Computed values

Task: estimate the r²SCAN result for YSeF (yttrium selenide fluoride) (P6₃mc).
Answer: static dielectric constant ε0 12.0

Task: estimate the PBEsol result for BiTeF (P63mc) (+2% biaxial strain in the (0001) plane, other dimensions held).
Answer: static dielectric constant ε0 40.9

Q: What does LDA give for SrCd₂F₆ (P-31m)?
A: The static dielectric constant ε0 is 8.8.

Task: estimate the LDA result for MgAl₂Se₄ (P-42m).
Answer: static dielectric constant ε0 8.4

Q: What does r²SCAN give for Ag₂Al₂SSe₃ (C2)?
A: The static dielectric constant ε0 is 8.3.

Task: estimate the PBEsol result for RbLiO (P4/nmm) (remark: doubtful).
Answer: static dielectric constant ε0 9.6

Task: estimate the r²SCAN+D3(BJ)-ATM result for KTiF₅ (Immm).
Answer: static dielectric constant ε0 14.7

Q: What does r²SCAN give for Na₄Be₄AsP₃ (I4mm) (at 3 gigapascals)?
A: The static dielectric constant ε0 is 11.3.

Q: What does r²SCAN give for Ba₂TlInBr₅Cl (P1)?
A: The static dielectric constant ε0 is 11.3.

Q: What does PBEsol give for Li₂TiN₂ (P-3m1)?
A: The static dielectric constant ε0 is 102.3.

Task: estimate the PBEsol result for CsRb₂NbSe₃Te (Cm).
Answer: static dielectric constant ε0 8.1

Q: What does r²SCAN give for Rb₂OsO₂F₄ (C2/m) (+0.75% shear, axes [010] and [100])?
A: The static dielectric constant ε0 is 7.3.

Q: What does PBEsol give for ordered Rb₀.₅K₀.₅Cl (Fm-3m)?
A: The static dielectric constant ε0 is 8.5.

Task: estimate the r²SCAN result for Mg₂Cd₂TeS₃ (Cm).
Answer: static dielectric constant ε0 8.2

Q: What does r²SCAN+D3(BJ) give for Bi₂TlO₄F (C2/m) (with the lattice vectors of Bi₂InO₄F)?
A: The static dielectric constant ε0 is 33.2.

Task: estimate the PBEsol result for Sc₂S₂Se (Immm).
Answer: static dielectric constant ε0 20.6

Task: estimate the PBEsol result for Cu₂AgAl₃S₆ (C2) (remark: doubtful).
Answer: static dielectric constant ε0 8.8

Q: What does PBEsol give for Ba₂CuO₂F (R-3m)?
A: The static dielectric constant ε0 is 12.3.

Q: What does PBEsol give for AlGa₂P₂Sb (Cm) (biaxially strained by +1% in the (100) plane) (remark: doubtful)?
A: The static dielectric constant ε0 is 14.1.

Task: estimate the r²SCAN+D3(BJ)-ATM result for SrZrO₃ (strontium zirconium oxide) (P2₁/m).
Answer: static dielectric constant ε0 7.8
As measured, SrZrO3 (Pnma) has a static permittivity of 38 (ceramic, 293 K, at 1 MHz).

Q: What does PBEsol give for Sc₂GaAl₂N₅ (I-4m2)?
A: The static dielectric constant ε0 is 11.2.

Task: estimate the r²SCAN result for Ba₂ScBiO₆ (R-3) (remark: doubtful).
Answer: static dielectric constant ε0 26.8

Task: estimate the r²SCAN+D4 result for CsCaP (P4/nmm).
Answer: static dielectric constant ε0 11.4

Task: estimate the r²SCAN+D3(BJ)-ATM result for Ca₂AlNbO₆ (Fm-3m).
Answer: static dielectric constant ε0 110.5
Experimentally, CaAl0.5Nb0.5O3 (alloy, perovskite) has a static permittivity of 23.